| Crystal | System | Functional | Se-C distance (center to ligand) [Å] | Se-Cl distance [Å] | C-Se-Cl angle [degrees] |
|---|---|---|---|---|---|
| gaseous SePhCl⁻ | doublet, anion of: chloro(phenyl)selenium | ωB97X-D3(BJ) | 1.897 | 2.787 | 98 |